First-principles data

clean Ru(0001), tetrakis(ethylmethylamido)hafnium adsorbed on a full inhibitor layer of bis(dimethylamino)dimethylsilane (bound by SiMe2(NMe2)2 → SiC6H17N2* + ½ H2; 1.9 per nm²), less one molecule per cell,, in-plane cell area 1.57 nm² by r2SCAN+rVV10 → d<sub>min</sub>(H_molecule–Ru_surface) 2.53 Å, height of the precursor Hf atom above the topmost heavy atom of the undisturbed layer 1.0 Å, net Bader charge of the adsorbed molecule -0.07 e